Computed values

F8 Ge2 Zr1 (C2/m) by rev-vdW-DF2 -> lattice constant a 9.597 Å, lattice constant b 7.365 Å, lattice constant c 5.114 Å, density 3.719 g/cm³, mean distance to the nearest neighbour 1.980 Å, β of the conventional cell 106.3 °
Hf1 Sc2 Zn6 (10-10) surface (P6/mmm), 19.3 Å film by HSE06 -> work function 4.12 eV
Hf1 O8 Ta3 (Pmmm) by SevenNet-0 (machine-learned potential) -> formation energy -2.83 eV/atom
As1 Ca2 H1 (Cmcm), point defect Bi_Ca (12-fold site), 1 in 16 by optB88-vdW (remark: doubtful: it includes the strain energy of another functional's geometry) -> substitution energy 2.97 eV